Computed values

At the r2SCAN level, orthorhombic CaCdCu4O6 (calcium cadmium copper oxide) (space group Pmm2) shows an E_form of -1.2 eV atom⁻¹.
At the r2SCAN level, monoclinic CuCoS2 (copper cobalt sulfide) (space group P21/m) shows an E_form of -0.4 eV atom⁻¹.